Computed values

MnGaAl in P4/mmm was studied in r2SCAN, where its total magnetic moment per atom equals 0.00 μB per atom. MgHgO2 in R-3m was studied in an optimally tuned hybrid (PBE-based, with a spin-orbit correction), where its calculated energy difference ΔEg between the smallest direct and fundamental band gaps using the optimally tuned (OT) hybrid equals 0.52 eV.